Computed values

Q: What does DD-RSH-CAM with spin-orbit coupling give for CdGeN₂ (cadmium germanium nitride) (I-42d)?
A: The calculated DD-RSH-CAM Eg(min. direct) − Eg(fundamental) is 0.00 eV.

Task: estimate the r2SCAN+U result for LiMnCrF6 (P42nm).
Answer: energy above the convex hull of competing phases 8 meV atom⁻¹

Task: estimate the r2SCAN+rVV10 result for GaInMgTe₄ (R3m).
Answer: volume per atom 32.2 Å^3/atom

Q: What does r2SCAN+rVV10 give for F₆GaTl₃ (C2/m)?
A: The volume per atom is 17.1 Å^3/atom.

Q: What does PBE give for B₂Co₃W (P6/mmm)?
A: The incompressibility is 300 GPa.

Task: estimate the r2SCAN result for NaFe2Se2 (C2/m).
Answer: maximum on-site magnetic moment 3.02 Bohr magnetons, Js 0.00 T, magnitude of the spin polarisation P at the Fermi energy 0.0 % and min(E_non-FM) − EFM -19.8 meV per magnetic atom

Task: estimate the PBE result for Cl₄CuNaRb₂ (Fddd).
Answer: magnetic moment per atom 0.00 μB per atom

Task: estimate the PBE result for GaLa₂MnO₆ (P2₁/c).
Answer: calculated lowest direct bandgap 0.95 eV

Q: What does r2SCAN+rVV10 give for FeNiP (P4/nmm)?
A: The magnetic moment per atom is 0.00 μB per atom.

Task: estimate the optB86b-vdW result for tetragonal bismuthyl iodide (P4/nmm).
Answer: formation enthalpy -1.06 eV atom⁻¹

Task: estimate the PBE result for Hf₅Si₃ (P6₃/mcm).
Answer: formation enthalpy -0.74 eV atom⁻¹
In experiments on it, the formation enthalpy is -133.5 kcal/mol (298 K).

Q: What does r2SCAN give for Cl₃EuRb (Pnma)?
A: The volume per atom is 33.0 Å^3/atom.

Task: estimate the r2SCAN+rVV10 result for Co2RhCl6 (Pnnm).
Answer: volume per atom 19.6 Å^3/atom

Task: estimate the r2SCAN+U result for AgKMnO₃ (P2₁/m).
Answer: volume per atom 15.7 Å^3/atom

Task: estimate the r2SCAN+U result for BiCoO₃ (bismuth cobaltate) (P1).
Answer: formation enthalpy -1.21 eV atom⁻¹

Task: estimate the r2SCAN+U result for CrCs₂O₃ (Cmce).
Answer: volumetric mass density 4.66 g/cc and energy above the convex hull of competing phases 33 meV atom⁻¹

Task: estimate the r2SCAN result for Co₂MnZn₂ (P4₁2₁2).
Answer: formation enthalpy -0.09 eV atom⁻¹

Task: estimate the r2SCAN result for Ti4SiC3 (P63/mmc).
Answer: formation enthalpy -0.94 eV atom⁻¹

Task: estimate the a fit to the RPA's screening (on r2SCAN's bands) result for Li(NH₃)Cl (monoamminelithium chloride) (Cmc2₁).
Answer: screening parameter 1.27 Å⁻¹

Q: What does r2SCAN give for Ir₆Mn₆Os (I4mm)?
A: The maximum on-site magnetic moment is 3.56 Bohr magnetons, the Js is 0.00 T, the magnitude of the spin polarisation P at the Fermi energy is 0.0 % and the min(E_non-FM) − EFM is -333 meV per magnetic atom.

Task: estimate the r2SCAN+rVV10 result for BaCd₂Sb₂ (I4/mmm).
Answer: formation enthalpy -0.64 eV atom⁻¹

Task: estimate the HSE06 result for TlCdO2Cl (C2/m).
Answer: calculated lowest direct bandgap 1.79 eV and energy above the convex hull of competing phases 46 meV atom⁻¹

Task: estimate the r2SCAN+U+rVV10 result for Cl₅MnRb₂ (Cmcm) (remark: the magnetic order is undecided).
Answer: maximum on-site magnetic moment 3.71 Bohr magnetons, Js 0.20 T and min(E_non-FM) − EFM 0.0 meV per magnetic atom

Q: What does PBE give for MgTiF6 (Fm-3m)?
A: The calculated lowest direct bandgap is 4.57 eV.

Task: estimate the PBEsol, Reuss's bound at 300 K result for As₃Cu₆K (Cm).
Answer: PBEsol-calculated K_Reuss at 300 K 34 GPa

Q: What does r2SCAN+U give for CoF₆Fe (P2/c)?
A: The volume per atom is 12.3 Å^3/atom.

Q: What does HSE06 give for NaTl3Mo2O8 (P-3m1)?
A: The calculated band gap is 4.41 eV.

Task: estimate the r2SCAN result for Al₉Ce₂Cu₆Mn₂ (R-3m).
Answer: maximum on-site magnetic moment 3.53 Bohr magnetons, Js 0.00 T and magnitude of the spin polarisation P at the Fermi energy 0.0 %

Task: estimate the r2SCAN result for Bi₅Cr₃Cs (Amm2).
Answer: formation enthalpy -0.04 eV atom⁻¹

Q: What does r2SCAN give for Mg2Ni3Be (R-3m)?
A: The volumetric mass density is 5.27 g/cc, the energy above the convex hull of competing phases is 30 meV atom⁻¹, the cohesive energy Ec is 3.75 eV atom⁻¹ and the N(EF) is 0.57 per eV per atom.

Task: estimate the HSEsol result for BaLaLuO₄ (Pnma).
Answer: formation enthalpy -3.37 eV atom⁻¹

Q: What does r2SCAN give for OsBr2Cl2 (P-31m)?
A: The calculated band gap is 0.36 eV.